Simulation summary

crystal	space group	system	functional	remark	result	experimental value
RuTa2	C2/m	+1.2% uniaxial strain along [100]	optB88-vdW	-	DOS near EF (about ±0.2 eV) 0.710 states/eV per atom	-
Sc2Na2SbCl5	I4/mmm	at 1 GPa	N12	-	DOS near EF (about ±0.2 eV) 0.365 states/eV per atom	-
D019 Fe3Ga	P63/mmc	-	TASK	-	DOS near EF (about ±0.2 eV) 0.626 states/eV per atom; spin polarisation near the Fermi level -44.38 %; highest spin magnetic moment among all atomic sites 2.606 μB	Fe3Ga (Fm-3m): ordered moment = 2.18 μB (for Fe, 298 K, site D)
In2NiAu	P3m1	-	GGA-PBEsol	-	DOS near EF (about ±0.2 eV) 0.501 states/eV per atom	-
Ru2CoNiSi4	Cmmm	-	GGA-PBEsol	doubtful: the average over energy may be far from the value at the Fermi level itself, and can even change the other way	DOS near EF (about ±0.2 eV) 0.635 states/eV per atom	-
Cr2B3	Cmcm	-	GGA-PBEsol	-	DOS near EF (about ±0.2 eV) 0.632 states/eV per atom	-
PtNi4Al5	P4/m	-	rMS-RPBEl	-	DOS near EF (about ±0.2 eV) 0.395 states/eV per atom	-
MoVTiN3	P3m1	-	LDA	-	DOS near EF (about ±0.2 eV) 0.492 states/eV per atom	-
D022 VAl3	I4/mmm	+2% biaxial strain in the (110) plane, other dimensions held	HSEsol	-	DOS near EF (about ±0.2 eV) 0.126 states/eV per atom	-
Sn2AuAgCe2	P3m1	-	PBEsol+SOC	-	DOS near EF (about ±0.2 eV) 2.566 states/eV per atom; highest spin magnetic moment among all atomic sites 0.823 μB; largest orbital moment magnitude on any atom 0.677 μB	-
Ni3RuGe2Si2	Amm2	+2% uniaxial strain along [010], other dimensions held	r²SCAN	-	DOS near EF (about ±0.2 eV) 0.185 states/eV per atom; energy relative to the unstrained structure 3.115 meV per atom; applied uniaxial stress (σ > 0 for tension) 4.221 GPa	-
NdCsO2	R-3m	-	GGA-PBEsol	doubtful: the run may have ended in a false, metastable or unconverged electronic or spin state	DOS near EF (about ±0.2 eV) 1.169 states/eV per atom; average electron speed at the Fermi level 0.677 10⁵ m/s; spin polarisation near the Fermi level 99.44 %	-
CuIrSc2	Fm-3m	-	HSE	-	DOS near EF (about ±0.2 eV) 0.432 states/eV per atom; average electron speed at the Fermi level 5.988 10⁵ m/s; GH 48.97 GPa; Hill-averaged Young's modulus 130.7 GPa; elastic constant C11 180.7 GPa; elastic constant C12 107.4 GPa	-
In5Y4La	P4/mmm	-	HSE	-	DOS near EF (about ±0.2 eV) 0.366 states/eV per atom	-
AlCuTi4	P4/mmm	-	optB88-vdW	-	DOS near EF (about ±0.2 eV) 0.916 states/eV per atom	-
CoMn2S2O4	Cm	-	MS-B86bl	-	DOS near EF (about ±0.2 eV) 0.247 states/eV per atom; highest spin magnetic moment among all atomic sites 2.874 μB	-
Rh7Ti	Fm-3m	+2% biaxial strain in the (110) plane, other dimensions held	r²SCAN+SOC	doubtful: the k-mesh, or the interpolation on it, may be too coarse	DOS near EF (about ±0.2 eV) 0.918 states/eV per atom	-
Sn3Y	Pm-3m	on the lattice of USn3	PBEsol+SOC	-	DOS near EF (about ±0.2 eV) 0.533 states/eV per atom	-
SnLu2Se	R-3m	-	r²SCAN-L	-	DOS near EF (about ±0.2 eV) 0.259 states/eV per atom; average electron speed at the Fermi level 5.145 10⁵ m/s	-
TaCsBr3	P6_3/mmc	-	HSE	doubtful: the k-mesh, or the interpolation on it, may be too coarse	DOS near EF (about ±0.2 eV) 0.136 states/eV per atom	-
Heusler Ni2MgSb	-	-	GGA-PBEsol	-	DOS near EF (about ±0.2 eV) 0.417 states/eV per atom; average electron speed at the Fermi level 6.319 10⁵ m/s; GH 46.79 GPa; Hill-averaged Young's modulus 125.1 GPa; elastic constant C11 159.0 GPa; elastic constant C12 112.5 GPa	-
AlZr3N	Cmcm	+3% uniaxial strain along [010], other dimensions held	r²SCAN-L	-	DOS near EF (about ±0.2 eV) 0.587 states/eV per atom	-
Mo2GaC MAX phase	P63/mmc	-	LDA	-	DOS near EF (about ±0.2 eV) 0.578 states/eV per atom	-
SnPtRhSc	I-4m2	+4.5% biaxial strain in the (110) plane	vdW-DF-cx	-	DOS near EF (about ±0.2 eV) 0.547 states/eV per atom; average electron speed at the Fermi level 2.618 10⁵ m/s	-